Simulation summary

hexagonal La2O3 (P-3m1), Sr on La's site, net spin 1 μB at charge 0 and 0 μB at charge -1 / DD-r2SCAN (remark: the same atoms are lower as another defect; the host also self-traps holes; such values missed their lab check) / vertical optical ionization energy, hole to the valence band, initial charge state 0 2.12 eV
one adsorbed Ni atom on a (111)-oriented Pt substrate compressed by 1.5% along both in-plane directions / transition-state theory on RPBE with r2SCAN+rVV10's prefactor (remark: not checked against measurements) / Γ_hop per path in the easiest direction at 25 °C 6.9e+08 s⁻¹ / Γ_hop per path in the easiest direction at 100 °C 3.7e+09 s⁻¹ / Γ_hop per path in the easiest direction at 250 °C 2.5e+10 s⁻¹ / Γ_hop per path in the easiest direction at 400 °C 7.4e+10 s⁻¹
an antiparallel bilayer of Bi2Se3 midway between AbCaB CbAcB and AbCaB AcBaC stacking, sites lettered from the bottom, anions in capitals / r2SCAN+rVV10 (remark: not checked against measurements) / energy relative to AbCaB CbAcB stacking 25.70 meV per unit cell / interlayer separation measured between the facing planes of atoms 3.045 Å
the reaction CO2* → CO* + O* on Ru(10-15) precovered with 8.9 CO per nm², 1.35 nm² cell / optB88-vdW//rev-vdW-DF2 (remark: the same calculation in rev-vdW-DF2 missed its lab check on clean surfaces' barriers; the layer rearranges into a higher form than its reference, and a lower one may exist; the search may have missed a lower arrangement of the layer; any barrier to entering the layer is left out) / TS energy vs. gas-phase reactant 0.35 eV
alpha-quartz SiO2 (No. 154), B at the Si position paired with P at the Si position, net spin moment: 1 μB for charge -1, 0 μB for charge -2, metastable defect configuration for charge -2 / hybrid DFT (HSE06) (remark: one charge is never the lowest (negative U); the pair isn't bound at some charges) / ε(1-/2-) − E_v 6.37 eV / E_c − ε(1-/2-) 1.45 eV
In on Hf's site near the interface of amorphous HfO2 on amorphous InGa3Zn2O8, 1.5 Å into the amorphous HfO2 from interface 1, at a site bonded to 5 O / TASK (remark: one site in one model; one charge is only metastable; the glass itself may hold the carrier; the same calculation in HSE06 missed its lab check) / (0/-1) charge transition level above the VBM of amorphous InGa3Zn2O8 0.10 eV
amorphous indium zinc oxide with an atomic In:Zn ratio of 1:2, O atom (of those within 4 Å) whose 1s level changes most at an O vacancy holding one H (charge +1) / r2SCAN ΔSCF (remark: not checked against measurements; a learned potential made the glass; without the cell's charged background, about 0.2 eV higher per unit of positive charge; some sites include a lasting rearrangement of the glass) / average O 1s binding energy shift of 21 sites with respect to the O average in the defect-free film 0.06 eV / minimum ΔE_B(O 1s) over 21 sites, referenced to the mean for O in the defect-free film -0.88 eV / highest O 1s core-level shift among 21 sites, relative to the mean O 1s binding energy of the defect-free film 0.40 eV / O 1s core-level binding energy shift relative to the O average in the defect-free film, averaged over the 4 sites bonded to 2 In and 1 Zn -0.16 eV / O 1s core-level binding energy shift relative to the O average in the defect-free film, averaged over the 7 sites bonded to 2 In and 2 Zn 0.08 eV / O 1s core-level binding energy shift relative to the O average in the defect-free film, averaged over the 5 sites bonded to 1 In and 3 Zn 0.23 eV
ordered Hf0.5Zr0.5O2 (No. 7), Au at the Hf position, polar orthorhombic phase, Hf and Zr in alternate (001) planes, charge -2, spin 1/2, about C1 symmetry, nucleus: Hf with 7 O at 2.05 to 2.26 Å, 3.68 Å from the atom with the most spin / DD-PBE0 on HSE06 geometries / Voronoi spin population of the atom 0.003 electrons
zinc-blende SiC, O at the C position paired with a Si monovacancy, lowest-energy configuration for each charge state / hybrid DFT (HSE06) (remark: the spin is unsure; not checked against measurements) / hydrostatic strain-induced shift in formation energy for charge state q = 0 at ΔV/V = -1.5% -32 meV / hydrostatic strain-induced shift in formation energy for charge state q = 0 at ΔV/V = +1.5% 17 meV / strain-induced change in formation energy of the defect in charge state 0, most favourable orientation, (001) biaxial strain of -2% -117 meV / strain-induced change in formation energy of the defect in charge state 0, most favourable orientation, (001) biaxial strain of +2% -23 meV / strain-induced shift in formation energy for the lowest-energy defect orientation, uniaxial stress along [110], -1% strain, q = 0 -56 meV / strain-induced shift in formation energy for the lowest-energy defect orientation, uniaxial stress along [110], +1% strain, q = 0 -29 meV
4H-SiC (space group P6₃mc) with 1.56% of the Si atoms replaced by Pb (7.6×10²⁰ cm⁻³), uncharged dopants in a regular array, each on a hexagonal site next to 4 carbon atoms, r2SCAN lattice as before doping, 3m symmetry at the dopant, SOC ignored / TASK on r2SCAN geometries (remark: not checked against measurements; another form is close in energy, and other methods may prefer it) / doped-to-undoped conduction band velocity ratio at the filling level for one electron per dopant, corrected for supercell band folding 0.99 / spectral weight of the unfolded conduction band at the level corresponding to one electron per dopant 92 % / projection of the conduction band onto Pb atoms at the Fermi energy for one electron per dopant atom 1.1 % / wavefunction weight of the undoped conduction band on the replaced atom, at the nominal Fermi level for one electron per impurity atom 1.1 %
TiSi (No. 62), Cu at the Ti position, chemical-potential range limited by precipitation of the pure elements or by vacancies forming spontaneously, without other compounds as competing phases / RPBE on r2SCAN geometries (remark: not checked against measurements) / Cu impurity formation energy in the Ti-rich limit, referenced to bulk Cu 2.76 eV / Cu impurity formation energy in the Si-rich limit, referenced to bulk Cu 1.29 eV
amorphous gallium zinc oxide with an atomic Ga:Zn ratio of 2:1, O atom (bonded to 3 Ga; 3.53 Å from the defect) at interstitial H (charge +1; as a hydroxyl; nearest metals Zn at 2.3 Å, Ga at 2.4 Å, Ga at 2.9 Å, Zn at 3.0 Å and Ga at 3.1 Å) / LAK on r2SCAN geometries (remark: such values missed their lab check; a learned potential made the glass; includes a lasting rearrangement of the glass) / C_Q (e²qQ/h) of ¹⁷O 6.50 MHz
amorphous-phase Al2SiO5, reaction Al-O + HBr → Al-Br + H-O of one molecule with one Al-O bond, at one 2.09 Å bond picked for a low transition state, with the attacked Al bonded to 5 O, and the leaving O to 1 Si and 2 Al at angles of 92° and 132° to the bond, before the molecule comes / r2SCAN+rVV10 (remark: a learned potential made the glass) / net Bader charge of the aluminum atom under attack 2.51 e / q_Bader(leaving O) -1.66 e
HF-mediated oxidation of the Si-H linkage of cluster Si(GeH3)3-H (SiGe model) by peracetic acid in H2O, 1 mol dm⁻³ preassociated etchant, 3 further water molecules treated explicitly, oxidation in one elementary step / ωB97M-V/SMD//B3LYP-D4 (remark: this method missed its lab check; the change with temperature is unreliable) / Gibbs free energy barrier at 80 °C (largest rise from the reactants or any preceding minimum) 150.3 kJ mol⁻¹ / log10 of the pseudo-first-order Eyring rate constant per bond in s⁻¹ at 80 °C and 1 mol/L preassociated etchant -9.4
amorphous indium zinc oxide with an atomic In:Zn ratio of 2:1, O atom (bonded to 4 In; to 3 In without the defect; 3.08 Å from the defect) at an O vacancy holding two H (charge +2; as one H on metal and a hydroxyl; the missing O was bonded to 3 In and 1 Zn; nearest metals In at 2.1 Å, In at 2.1 Å, In at 2.6 Å, Zn at 2.9 Å and In at 3.2 Å) / DFT (r2SCAN) (remark: such values missed their lab check; a learned potential made the glass) / C_Q (e²qQ/h) of ¹⁷O 2.29 MHz / quadrupole asymmetry parameter η 0.40
La-doped polar orthorhombic ZrO2 (Pca2₁) with La on 12.5% of cation sites and charge-compensating vacancies on 3.12% of O sites, epitaxial constraint: polar phase (001), biaxial strain -2%, orientation of lowest energy for this phase, 1 SQS, Zr28La4O62 / DFT (PBEsol) (remark: not checked against measurements; the best-oriented polar phase is strongly distorted) / smallest of the three pseudocubic lattice parameters 5.025 Å / intermediate edge length of the pseudocubic cell 5.152 Å / largest pseudocubic lattice parameter 5.314 Å